Q: What does r²SCAN give for RuPt (space group R-3m) (under +1% of biaxial strain in the (0001) plane ({111} on the underlying cubic axes))?
A: The electronic density of states near the Fermi level (within about 0.4 eV) is 1.250 states/eV per atom.

Q: What does LDA give for Bi substituting for Sn in HfSnS2Te2 (space group P3m1) (under -0.5% of biaxial strain in the (0001) plane, 1 in 4)?
A: The electronic density of states near the Fermi level (within about 0.4 eV) is 0.322 states/eV per atom.

Task: estimate the PBEsol result for FeCo8Se8 (space group Fm-3m).
Answer: electronic density of states near the Fermi level (within about 0.4 eV) 0.567 states/eV per atom

Task: estimate the r²SCAN result for WTi (space group Cmmm).
Answer: electronic density of states near the Fermi level (within about 0.4 eV) 1.177 states/eV per atom

Task: estimate the PBEsol result for the neutral point defect In$_{Cu}$ in In$_4$CuAg (space group I422) (24 atoms per supercell) (remark: doubtful).
Answer: electronic density of states near the Fermi level (within about 0.4 eV) 0.374 states/eV per atom

Task: estimate the PBE result for the point defect Zn$_{Al}$ (next to 9 Al and 3 Mo) in Al$_5$Mo (space group P$\bar{1}$) (substituted fraction x = 1/30).
Answer: electronic density of states near the Fermi level (within about 0.4 eV) 0.221 states/eV per atom

Q: What does PBE give for a neutral Hf vacancy in Hf3TiN4 (space group Pm-3m) (32-atom cell)?
A: The electronic density of states near the Fermi level (within about 0.4 eV) is 0.359 states/eV per atom.

Q: What does r2SCAN+SOC give for the point defect Zr$_{Y}$ in yttrium dialuminide (YAl$_2$) (space group Fd$\bar{3}$m) (substituted fraction x = 1/8)?
A: The electronic density of states near the Fermi level (within about 0.4 eV) is 0.441 states/eV per atom.

Q: What does PBE give for the neutral point defect V$_{C}$ (next to 3 Nb and 3 Ta) in Nb$_2$TaC$_3$ (space group P$\bar{3}$m1) (24 atoms per supercell)?
A: The electronic density of states near the Fermi level (within about 0.4 eV) is 0.382 states/eV per atom.

Task: estimate the vdW-DF result for the point defect Sn$_{Nb}$ in NbTaHfC$_3$ (space group I4mm) (substituted fraction x = 1/5).
Answer: electronic density of states near the Fermi level (within about 0.4 eV) 0.292 states/eV per atom

Q: What does PBE give for the point defect O$_{C}$ in Ti$_2$CN (space group R$\bar{3}$m) (14.3% O substitution)?
A: The electronic density of states near the Fermi level (within about 0.4 eV) is 0.325 states/eV per atom.

Q: What does LDA give for LiInO (space group Cmmm) (biaxially strained by -0.8% in the ordered crystal's own (110) plane)?
A: The electronic density of states near the Fermi level (within about 0.4 eV) is 0.153 states/eV per atom.

Q: What does PBE give for the neutral point defect V$_{Pd}$ in B2 AlPd (32 atoms per supercell)?
A: The electronic density of states near the Fermi level (within about 0.4 eV) is 0.351 states/eV per atom.

Q: What does PBEsol give for the neutral point defect V$_{Al}$ in A15 AlMo$_3$ (32 atoms per supercell) (remark: doubtful: the average over energy may be far from the value at the Fermi level itself, and can even change the other way)?
A: The electronic density of states near the Fermi level (within about 0.4 eV) is 0.455 states/eV per atom.

Q: What does AM05 give for NbTiB$_2$ (space group Amm2)?
A: The electronic density of states near the Fermi level (within about 0.4 eV) is 0.421 states/eV per atom.

Q: What does PBE give for the neutral point defect Ge$_{Te}$ (next to 3 Sb and 3 Te) in GST124 (GeSb$_2$Te$_4$) (space group R$\bar{3}$m) (28 atoms per supercell)?
A: The electronic density of states near the Fermi level (within about 0.4 eV) is 0.432 states/eV per atom.